First-principles data

zinc-blende ZnS (space group F-43m), (Na_Zn + Na_Zn) complex, charge 0, atom: Na with 6 S at 2.59 to 3.24 Å and 3 Zn at 2.90 to 3.00 Å, part of the defect
functional: r²SCAN
Bader charge of Na (ground state): 0.83 e

oxygen vacancy near the interface between Al₂O₃ and In-terminated InP(001), 5.8 Å into the amorphous Al2O3 from interface 1, the upper cation-terminated (001) face of InP against Al2O3, total charge +1, reaction: H in the O vacancy → the vacancy + H on a nearby anion
functional: HISS
remark: one path at one site in one model; the products have a lower arrangement; not checked against measurements
reverse barrier: 0.20 eV
reaction energy (final less initial state): 2.24 eV